First-principles data

With r2SCAN, we obtain for In6Ge2IrO8 [Fm-3m, #225] an Ir local moment of 0.04 μB.